An As dopant on a Se site in SbSeI in Pnma (1 of 8 replaced) was studied in PBE+D3(BJ), where its substitution energy E_sub equals 1.45 eV.
The (110) surface of Al2InScN4 in Imma (4.3 Å slab) was studied in PBEsol, where its VBM depth below vacuum equals 4.32 eV.
Within PBEsol, CdZnMg4O6 in C2/m is found to have an E_form of -2.25 eV/atom.
The (111) surface of Ta in Im-3m (6.7 Å slab) was studied in PBE, where its electron work function equals 3.78 eV. In the lab, the (111) surface of Ta (Im-3m) shows a work function of 4 eV (single crystal, (111) face, linear temperature fit extrapolated to 0 K, thermionic emission).
HfZrTi2O8 in Imm2 was studied in PBE, where its volume per atom equals 11.8 Å^3/atom.
NbYBa2O6 in Fm-3m was studied in r2SCAN, where its E_form equals -3.40 eV/atom.
V2TiHfO8 in Pm was studied in revTPSS (remark: doubtful: it includes the strain energy of another functional's geometry), where its E_form equals -2.66 eV/atom.
Within PBEsol, a Hf dopant on a Ge site in Ge3N4 in I-43d (1 of 12 replaced) is found to have a unit cell dimension a of 6.873 Å, an average bond length at the dopant site (4 nearest neighbors) of 2.025 Å and an atomic volume change ΔΩ/Ω0 of 2.766 %.
A neutral vacancy on the O sublattice (next to 2 La and 2 Y) in LuY2LaO6 in Pm (30-atom simulation cell) was studied in PBEsol, where its mean outward relaxation of the nearest neighbours around the defect equals 0.013 Å and its maximum atomic displacement in the host lattice equals 0.069 Å.
A nanosheet of Mo3Se5Te in Cm (thickness 1 layer) was studied in HSE06@PBE, where its calculated VBM–CBM gap equals 1.87 eV.
A neutral Li interstitial in calcite-type GaBO3 (40-atom supercell, referenced to the pure elements) was studied in PBE, where its defect formation enthalpy ΔHf equals 1.68 eV.
Within HSE03, the (11-20) surface of TiSiC2 in P3m1 (4.9 Å slab) is found to have a calculated VBM–CBM gap of 0.94 eV.
The (100) surface of SnTiSr2O6 in I4/m (11.2 Å slab) was studied in MACE-MPA-0 (machine-learned potential), where its surface energy γ equals 0.99 J m⁻².
Within PBEsol, a nanosheet of skippenite (Bi2Se2Te) in R-3m (3L) is found to have an EA of 4.68 eV.
Within PBE, B4Sb3As in P-43m is found to have a highest zone-center phonon frequency of the computed cell of 644.9 cm⁻¹ and a mixing energy relative to BAs and BSb in the F-43m structure of 43.09 meV atom⁻¹.
Within r2SCAN, a (11-20)-cut slab of ordered Ga0.5Al0.5N (thickness ≈ 8 Å, Sc substituted for the outermost Ga) is found to have an EA of 1.80 eV.
The (11-20) surface of Pb3S2Se in P-3m1 (8.4 Å slab) was studied in LDA, where its surface energy γ equals 0.44 J m⁻².
Within LDA, a nanosheet of Si3AsP2 (remark: doubtful) is found to have an EA of 4.13 eV.
Within r²SCAN+rVV10, a neutral vacancy on the Se sublattice (site 3 of 4) in PtSn3Se8 in P-3m1 (36-atom simulation cell) is found to have a mean outward relaxation of the nearest neighbours around the defect of 0.007 Å and a maximum atomic displacement in the host lattice of 0.116 Å.
Within PBE, an In dopant on a Hg site in HgCu3C in R-3m (1 of 7 replaced) is found to have a N(E) within ~0.4 eV of EF of 0.305 states/eV per atom.
Within HSE06@PBE, the (11-20) surface of ordered GaP0.5As0.5 in P3m1 (5.9 Å slab) is found to have a VBM depth below vacuum of 5.84 eV.
The (010) surface of ordered Cd0.75Hg0.25Te in Cm (6.9 Å slab) was studied in PET-OMat-S (machine-learned potential), where its surface energy γ equals 0.15 J m⁻².
Within revPBE, the (100) surface of ordered NiGe0.5Si0.5 in P21 (4.7 Å slab) (remark: doubtful: it includes the strain energy of another functional's geometry) is found to have a surface energy γ of 0.69 J m⁻².
Within PBE, the (110) surface of TlMgLi2 in Fm-3m (9.4 Å slab) (remark: doubtful: it includes the strain energy of another functional's geometry) is found to have a surface energy γ of 0.56 J m⁻².
The (001) surface of NaTmO2 in I41/amd (7.7 Å film) was studied in PBE, where its electron work function equals 3.82 eV.
The (001) surface of monoclinic GaInO3 (17.9 Å slab) was studied in r2SCAN, where its VBM depth below vacuum equals 6.74 eV.
The (11-20) surface of Ti2Hf2CN3 in R-3m (7.8 Å slab) was studied in optB88-vdW, where its calculated VBM–CBM gap equals 0.00 eV.
The (11-20) surface of TlScS2 in P63/mmc (9.3 Å slab) was studied in PBEsol, where its EA equals 3.11 eV.
A neutral vacancy on the Zr sublattice in ZrHfSi2O8 in I-4m2 (48-atom simulation cell) was studied in r2SCAN, where its total magnetic moment per cell equals 4 μ_B and its largest atomic spin magnetic moment equals 0.275 μ_B.
Within rev-vdW-DF2, MoZrN2 in P-6m2 is found to have a N(E) within ~0.4 eV of EF of 0.286 states/eV per atom.
CdS in P63/mmc was studied in PBEsol, where its E_form equals -0.50 eV/atom. In the lab, CdS (α (hexagonal), P63mc) shows a formation enthalpy of -162 kJ/mol (298 K).
Within SevenNet-l3i5 (machine-learned potential), BiBa3Na3P2 in P-6 is found to have a volume per atom of 32.2 Å^3/atom.